Simulation summary

Ta₁₁Cr in #65, biaxially strained by +1.6% in the (001) plane by DFT-r2SCAN => longest distance from Cr to its first shell of neighbours 2.814 Å, strain normal to the (001) plane -1.876 %
Hf₂W₇ in #164 by DFT-PBEsol => volume 16 Å³ per atom
TiPt₃ in #59 by SOGGA => density of states within about 0.2 eV of the Fermi level 0.426 states/eV per atom
Ba4As2O in I4mm by DFT-r2SCAN => shear modulus (Hill average) 19.82 GPa, Young's modulus (Hill average) 51.10 GPa, elastic constant C11 73.36 GPa, elastic constant C12 23.84 GPa, elastic constant C13 25.92 GPa
VTaS4 in P21212 by DFT-r2SCAN => density of states within about 0.4 eV of the Fermi level 0.656 states/eV per atom, energy relative to the P2/c order -0.56 meV/atom
Sc₂GaAl₃ in #166 by PET-MAD-S 1.6 (machine-learned potential) => bulk modulus 98 GPa
Pd₂CuSn in #123 by DFT-r2SCAN => computed band gap 0.0 eV
CaPdGa₄ in #63 by PET-OMat-S (machine-learned potential) => lowest optical phonon at the zone centre (negative if imaginary) 52.00 cm⁻¹